{"formula": "fluorite-type platinum dialuminide", "sg": "Fm3̄m, No. 225", "case": "Ge atom occupying a Pt lattice site (Ge_Pt), 1 out of 16", "xc": "SG4", "remark": "doubtful", "substitution energy [eV]": 1.68}
{"formula": "Ta4MoCr", "sg": "P4/mmm", "xc": "r2SCAN+rVV10", "computed band gap [eV]": 0.00}
{"formula": "ZnNiTi₄", "sg": "P4/mmm, No. 123", "case": "(110) facet, 4.2 Å slab", "xc": "PBEsol", "surface energy [J/m²]": 2.03}
{"formula": "Co₂RuGeSi₂", "sg": "P4mm, No. 99", "case": "(110) facet, 4.1 Å slab", "xc": "PBEsol", "net moment [μB per atom]": 0.00}
{"formula": "Ta₂NbV₂C₅", "sg": "I4/mmm, No. 139", "case": "(110) facet, 6.5 Å slab", "xc": "r2SCAN", "surface energy [J/m²]": 1.45}
{"formula": "B11 AgTi", "case": "W atom occupying an Ag lattice site (W_Ag), 1 out of 16", "xc": "HSE06", "substitution energy [eV]": 2.66}
{"formula": "CrLa₃BeS₇", "sg": "P6₃, No. 173", "case": "neutral S vacancy (V_S) (site 3 of 3), simulation box of 24 atoms", "xc": "DD-r2SCANH", "remark": "not the ground state", "computed widest gap near the Fermi level [eV]": 1.666, "computed gap between filled and empty levels [eV]": 1.666, "net spin moment of the cell [μB]": 8, "largest spin moment on one atom [μB]": 3.710}
{"formula": "CuPd₂Mg", "sg": "C2/m, No. 12", "case": "Zn atom occupying a Cu lattice site (Zn_Cu), 1 out of 8", "xc": "PBEsol", "substitution energy [eV]": -0.84}
{"formula": "Cr5MoGe2", "sg": "P-4m2", "xc": "PBEsol", "energy of formation [eV per atom]": -0.14}
{"formula": "Sr8AsP5", "sg": "I-4", "case": "Ca substituting for Sr (site 1 of 2), 12.5% Ca", "xc": "PBEsol", "density of states within about 0.4 eV of the Fermi level [states/eV per atom]": 0.811}
{"formula": "tungsten diarsenide (WAs₂)", "sg": "C2/m, No. 12", "xc": "MS-PBEl", "density of states within about 0.4 eV of the Fermi level [states/eV per atom]": 0.392}
{"formula": "OsLaRb₂O₆", "sg": "Fm3̄m, No. 225", "case": "(110) facet, 12.1 Å slab", "xc": "PBEsol", "surface energy [J/m²]": 0.79}
{"formula": "Pd₅Mg₂P₂", "sg": "P4/mmm, No. 123", "case": "Ag atom occupying a Pd lattice site (Ag_Pd) (14-fold site), 1 out of 20", "xc": "r2SCAN", "density of states within about 0.4 eV of the Fermi level [states/eV per atom]": 0.218}
{"formula": "Al₅In₃PAs₇", "sg": "Pm, No. 6", "case": "neutral As vacancy (V_As) (site 2 of 7), supercell size: 32 atoms, reference: pure elements", "xc": "r2SCAN", "defect formation energy [eV]": 3.63}
{"formula": "HfSnO4", "sg": "Pnc2", "xc": "MACE-MPA-0 (machine-learned potential)", "energy of formation [eV per atom]": -2.73}
{"formula": "SnAg₃", "sg": "I4/mmm, No. 139", "case": "(100) facet, 4.2 Å slab", "xc": "PBEsol", "surface energy [J/m²]": 0.89}
{"formula": "NaGaGeO4", "sg": "I-4", "case": "Al substituting for Ga, 1 in 5", "xc": "PET-OMat-S (machine-learned potential)", "substitution energy [eV]": -2.99}
{"formula": "Ca2MnI6", "sg": "P-31m", "case": "sheet, 2 layers", "xc": "r2SCAN+rVV10", "ionization potential [eV]": 6.42}
{"formula": "inverse spinel nickel gallate", "sg": "Imma, No. 74", "case": "P atom occupying an O lattice site (P_O) (next to 3 Ga and 1 Ni), 1 out of 16", "xc": "r2SCAN+rVV10", "remark": "not the ground state", "net spin moment of the cell [μB]": 7, "largest spin moment on one atom [μB]": 1.683}
{"formula": "Al₃Ni₂Ta", "sg": "P4/mmm, No. 123", "case": "(110) facet, 4.0 Å slab", "xc": "PBEsol", "remark": "doubtful", "density of states within about 0.2 eV of the Fermi level [states/eV per atom]": 0.569}
{"formula": "HgZn2SSe2", "sg": "I-4m2", "xc": "GLLB-SC", "hole mass (harmonic mean over directions) [m_e]": 0.212}
{"formula": "TlRuOCl₄", "case": "neutral Cl vacancy (V_Cl) in a sheet, simulation box of 28 atoms", "xc": "r2SCAN", "density of states within about 0.4 eV of the Fermi level [states/eV per atom]": 0.454}
{"formula": "Ga₄Ni₃RhY₂", "sg": "C222, No. 21", "case": "Co atom occupying a Ni lattice site (Co_Ni) (4-fold site), 1 out of 9", "xc": "LDA", "density of states within about 0.4 eV of the Fermi level [states/eV per atom]": 0.617}
{"formula": "Al₂AgLiSe₄", "sg": "I4̄, No. 82", "xc": "r2SCAN", "computed band gap [eV]": 2.58}